DFT results

## CaLuNi₂As₂ [P-3m1]
optB86b-vdW results
remark: doubtful: it includes the strain energy of another functional's geometry
E_form: -0.9 eV/atom

## RbKZnO2 [I4mm]
DFT (r2SCAN) results
E_form: -1.4 eV/atom

## ordered HgS₀.₂₅Te₀.₇₅ [Amm2]
PET-OMAD-S (machine-learned potential) results
E_form: -0.1 eV/atom

## Ba₂PbS₃ [P-3m1]
DFT-PBEsol results
E_form: -1.6 eV/atom

## CuAuSn [I4/mmm]
LAK results
remark: doubtful: it includes the strain energy of another functional's geometry
E_form: 0.0 eV/atom

## NbIr [P4/mmm]
SevenNet-l3i5 (machine-learned potential) results
E_form: -0.5 eV/atom

## B₅PAsSb₃ [R3m]
DFT-PBEsol results
E_form: 0.2 eV/atom

## NbMoCN [R3m]
TM results
E_form: -0.5 eV/atom

## SrBiS₂Cl [C2/m]
SCAN+rVV10 results
remark: doubtful: it includes the strain energy of another functional's geometry
E_form: -1.5 eV/atom

## TiVCr4 [F-43m]
MACE-MPA-0 (machine-learned potential) results
E_form: 0.0 eV/atom

## ZrNb₅N₆ [R32]
DFT-PBEsol results
E_form: -1.4 eV/atom

## CaB₂Te₄ [Cccm]
DFT-PBEsol results
E_form: -0.2 eV/atom

## InGa₅Sb₆ [Pmm2]
DFT-PBEsol results
E_form: -0.1 eV/atom

## Cs₃Cu₃As₂ [R-3m]
PBEsol+D3 results
E_form: -0.2 eV/atom

## NbRh₇ [Fm-3m]
rev-vdW-DF2 results
E_form: -0.2 eV/atom

## CaAlLaAg [P4mm]
WC results
remark: doubtful: it includes the strain energy of another functional's geometry
E_form: -0.3 eV/atom

## LaScCu₂O₂Te₂ [P4mm]
SevenNet-l3i5 (machine-learned potential) results
E_form: -1.8 eV/atom

## NbZnIn2 [P4/mmm]
r2SCAN+SOC results
E_form: 0.0 eV/atom

## BaNiZn [P-6m2]
DFT (LDA) results
E_form: -0.1 eV/atom

## Au₃AgCu₂ [P4/mmm]
hybrid DFT (HSE06) results
E_form: -0.1 eV/atom

## ordered TiAsTe₀.₂₅Se₀.₇₅ [C2]
DFT (LDA) results
remark: doubtful: it includes the strain energy of another functional's geometry
E_form: -0.9 eV/atom

## ordered Mg₀.₂Cd₀.₄Zn₀.₄S [Imm2]
TM results
remark: doubtful: it includes the strain energy of another functional's geometry
E_form: -0.8 eV/atom

## ScTe [P-6m2]
DFT (r2SCAN) results
E_form: -1.3 eV/atom

## Bi₃SbS₄Br₄ [P1]
rVV10 results
E_form: -0.7 eV/atom